{"compound": "orthorhombic BGeLa2Rh6", "space_group": "Pmmn, no. 59", "method": "r²SCAN", "plasma energy ħω_p [eV]": 2.34, "RMS Fermi velocity [×10⁵ m/s]": 2.51, "product of resistivity and mean free path [×10⁻¹⁶ Ω m²]": 26.2, "minimum plasma frequency [eV]": 2.25, "maximum Drude plasma frequency [eV]": 2.41, "ρλ product along the best axis [×10⁻¹⁶ Ω m²]": 23.0}
{"compound": "cubic IrNb6Sb", "space_group": "Pm-3, no. 200", "method": "r²SCAN", "plasma energy ħω_p [eV]": 2.68, "RMS Fermi velocity [×10⁵ m/s]": 2.23, "product of resistivity and mean free path [×10⁻¹⁶ Ω m²]": 16.5}
{"compound": "cubic CaIn", "space_group": "Pm-3m, no. 221", "method": "r²SCAN", "plasma energy ħω_p [eV]": 6.50, "RMS Fermi velocity [×10⁵ m/s]": 10.4, "product of resistivity and mean free path [×10⁻¹⁶ Ω m²]": 12.3}
{"compound": "orthorhombic MnRb2Se3", "space_group": "Cmcm, no. 63", "method": "r2SCAN+rVV10", "plasma energy ħω_p [eV]": 0.90, "RMS Fermi velocity [×10⁵ m/s]": 3.21, "product of resistivity and mean free path [×10⁻¹⁶ Ω m²]": 222, "minimum plasma frequency [eV]": 0.11, "maximum Drude plasma frequency [eV]": 1.52, "ρλ product along the best axis [×10⁻¹⁶ Ω m²]": 80.3}
{"compound": "hexagonal Rh9Si2Y3Zn3", "space_group": "P-62m, no. 189", "method": "r²SCAN", "plasma energy ħω_p [eV]": 2.85, "RMS Fermi velocity [×10⁵ m/s]": 3.68, "product of resistivity and mean free path [×10⁻¹⁶ Ω m²]": 25.3, "minimum plasma frequency [eV]": 2.80, "maximum Drude plasma frequency [eV]": 2.87, "ρλ product along the best axis [×10⁻¹⁶ Ω m²]": 22.1}
{"compound": "hexagonal PtSb3Zr5", "space_group": "P63/mcm, no. 193", "method": "r²SCAN", "plasma energy ħω_p [eV]": 2.75, "RMS Fermi velocity [×10⁵ m/s]": 3.38, "product of resistivity and mean free path [×10⁻¹⁶ Ω m²]": 24.9, "minimum plasma frequency [eV]": 2.06, "maximum Drude plasma frequency [eV]": 3.77, "ρλ product along the best axis [×10⁻¹⁶ Ω m²]": 13.7}
{"compound": "Ti2Pd3In2", "space_group": "R-3m", "method": "r²SCAN", "plasma energy ħω_p [eV]": 2.31, "RMS Fermi velocity [×10⁵ m/s]": 2.93, "product of resistivity and mean free path [×10⁻¹⁶ Ω m²]": 30.0, "minimum plasma frequency [eV]": 1.96, "maximum Drude plasma frequency [eV]": 2.87, "ρλ product along the best axis [×10⁻¹⁶ Ω m²]": 20.4}
{"compound": "rhombohedral GeNi3Zn3", "space_group": "R-3m, no. 166", "method": "r²SCAN", "plasma energy ħω_p [eV]": 5.24, "RMS Fermi velocity [×10⁵ m/s]": 5.55, "product of resistivity and mean free path [×10⁻¹⁶ Ω m²]": 10.6, "minimum plasma frequency [eV]": 5.21, "maximum Drude plasma frequency [eV]": 5.31, "ρλ product along the best axis [×10⁻¹⁶ Ω m²]": 10.3}
{"compound": "tetragonal CuNTi2V", "space_group": "P4/mmm, no. 123", "method": "r²SCAN", "plasma energy ħω_p [eV]": 2.78, "RMS Fermi velocity [×10⁵ m/s]": 2.71, "product of resistivity and mean free path [×10⁻¹⁶ Ω m²]": 17.9, "minimum plasma frequency [eV]": 2.76, "maximum Drude plasma frequency [eV]": 2.79, "ρλ product along the best axis [×10⁻¹⁶ Ω m²]": 17.0}
{"compound": "trigonal Eu4I3P2", "space_group": "P-3m1, no. 164", "method": "r2SCAN+rVV10", "plasma energy ħω_p [eV]": 0.84, "RMS Fermi velocity [×10⁵ m/s]": 0.85, "product of resistivity and mean free path [×10⁻¹⁶ Ω m²]": 65.7, "minimum plasma frequency [eV]": 0.13, "maximum Drude plasma frequency [eV]": 1.02, "ρλ product along the best axis [×10⁻¹⁶ Ω m²]": 44.5}
{"compound": "monoclinic Fe2Pt", "space_group": "C2/m, no. 12", "method": "r²SCAN", "plasma energy ħω_p [eV]": 5.63, "RMS Fermi velocity [×10⁵ m/s]": 5.26, "product of resistivity and mean free path [×10⁻¹⁶ Ω m²]": 11.3, "minimum plasma frequency [eV]": 5.50, "maximum Drude plasma frequency [eV]": 5.77, "ρλ product along the best axis [×10⁻¹⁶ Ω m²]": 10.0}
{"compound": "monoclinic K3O4Tl2", "space_group": "C2/c, no. 15", "method": "r²SCAN", "plasma energy ħω_p [eV]": 1.98, "RMS Fermi velocity [×10⁵ m/s]": 4.06, "product of resistivity and mean free path [×10⁻¹⁶ Ω m²]": 51.6, "minimum plasma frequency [eV]": 0.77, "maximum Drude plasma frequency [eV]": 2.40, "ρλ product along the best axis [×10⁻¹⁶ Ω m²]": 35.1}
{"compound": "orthorhombic CaGa2PdSi", "space_group": "Cmcm, no. 63", "method": "r²SCAN", "plasma energy ħω_p [eV]": 4.70, "RMS Fermi velocity [×10⁵ m/s]": 7.13, "product of resistivity and mean free path [×10⁻¹⁶ Ω m²]": 17.0, "minimum plasma frequency [eV]": 4.52, "maximum Drude plasma frequency [eV]": 4.89, "ρλ product along the best axis [×10⁻¹⁶ Ω m²]": 16.1}
{"compound": "Cu3Al", "space_group": "Pmmm", "method": "r²SCAN", "plasma energy ħω_p [eV]": 8.55, "RMS Fermi velocity [×10⁵ m/s]": 11.2, "product of resistivity and mean free path [×10⁻¹⁶ Ω m²]": 7.69, "minimum plasma frequency [eV]": 8.35, "maximum Drude plasma frequency [eV]": 8.92, "ρλ product along the best axis [×10⁻¹⁶ Ω m²]": 7.26}
{"compound": "tetragonal Ba3Nb2O5S2", "space_group": "I4/mmm, no. 139", "method": "r²SCAN", "plasma energy ħω_p [eV]": 2.99, "RMS Fermi velocity [×10⁵ m/s]": 5.33, "product of resistivity and mean free path [×10⁻¹⁶ Ω m²]": 29.6, "minimum plasma frequency [eV]": 0.39, "maximum Drude plasma frequency [eV]": 3.65, "ρλ product along the best axis [×10⁻¹⁶ Ω m²]": 19.8}
{"compound": "Mg2Co12As7", "space_group": "P-6", "method": "r²SCAN", "plasma energy ħω_p [eV]": 1.49, "RMS Fermi velocity [×10⁵ m/s]": 2.18, "product of resistivity and mean free path [×10⁻¹⁶ Ω m²]": 53.3, "minimum plasma frequency [eV]": 0.98, "maximum Drude plasma frequency [eV]": 2.17, "ρλ product along the best axis [×10⁻¹⁶ Ω m²]": 27.1}